First-principles data

HSE06 on r2SCAN geometries predicts that an In atom (bonded to 5 O at 2.07 to 2.27 Å) in amorphous In-Ga-Zn oxide (In:Ga:Zn = 10:1:1) (defect-free, quenched sample 6) (remark: such values missed their lab check, which had only other elements; a learned potential made the glass; the sign means little, as η is near 1) has a ¹¹⁵In quadrupole coupling C_Q (eQV_zz/h) of -93 MHz.